linear response in r2SCAN gives Ta7W5 (P4/mmm) an electron-phonon coupling constant λ (r2SCAN) of 0.56.